Simulation summary

With GGA-PBEsol, we obtain for monoclinic Y4CoIrPd in P2/m a calculated electronic band gap of 0.00 eV.